Calculated properties

r²SCAN molecular dynamics run on TiN(111), with a full layer of F in the places of the next N, recoil ejection of F from the surface, kick along the outward normal to the F atom, which has 3 F-Ti bonds to the surface and lies 0.02 Å below the highest atom, 0.93 nm² cell at 0 K, one trajectory after a recoil of 7.286 eV finished: ΔE_pot(t = 6.41 fs) = 1.00 eV, ΔE_pot(t = 13.59 fs) = 2.57 eV, ΔE_pot(t = 20.55 fs) = 3.65 eV, ΔE_pot(t = 30.39 fs) = 4.64 eV, ΔE_pot(t = 42.17 fs) = 5.31 eV, ΔE_pot(t = 53.34 fs) = 5.63 eV
r²SCAN molecular dynamics run on AlN(0001):OH(0.75 ML)+H2O(0.25 ML) on top Al atoms, recoil ejection of Al(OH) from the surface, kick along the outward normal to the group Al(OH) as a whole, which has 3 Al-N bonds to the surface and whose Al lies 2.28 Å below the highest atom, 1.00 nm² cell at 0 K, one trajectory after a recoil of 12.62 eV (remark: may be off, as the trajectory didn't conserve energy well) finished: ΔE_pot(t = 120.03 fs) = 10.51 eV, ΔE_pot(t = 150.03 fs) = 11.08 eV, ΔE_pot(t = 181.53 fs) = 10.08 eV
r²SCAN molecular dynamics run on initially clean Ge(100)-p(2×2) (asymmetric dimers) with 3.1 O/nm² added, recoil ejection of Ge from the surface, kick along the outward normal to the Ge atom, which has 1 Ge-Ge and 3 Ge-O bonds to the surface and is outermost, 1.28 nm² cell at 0 K, one trajectory after a recoil of 4.322 eV (remark: may be off, as the trajectory didn't conserve energy well) finished: ΔE_pot(t = 235.39 fs) = 3.41 eV
r²SCAN molecular dynamics run on bare Mo(110) surface, one impact of a neutral 50 eV Ar atom, incident at 55° from the normal, on a line that passes 1.28 Å from Mo at the top and 1.59 Å from Mo at the top, slab at 0 K, depths below the host's highest atom, negative above it (remark: one trajectory, not a mean) finished: ΔE_pot(t = 0.8 fs) = -0.03 eV, ΔE_pot(t = 5 fs) = -0.03 eV, ΔE_pot(t = 9.2 fs) = -0.02 eV, ΔE_pot(t = 13.4 fs) = 0.08 eV, ΔE_pot(t = 17.6 fs) = 0.35 eV, ΔE_pot(t = 21.8 fs) = 0.82 eV